Simulation summary

Task: estimate the PET-OMat-S (machine-learned potential) result for BaAuCu2 (R-3m).
Answer: lowest zone-centre optic mode frequency (negative when imaginary) 42.07 cm-1